Simulation summary

Compound	Symmetry	Case	Method	Remark	Pair separation r(C–N) for the most stable structure identified [Å]
NiSi	Pnma, #62	C_Ni–N_Ni defect pair, with both C and N off-center,, MnP-type structure, 96-site supercell	r2SCAN	the two sharing one site, which wasn't tried, may be lower	2.80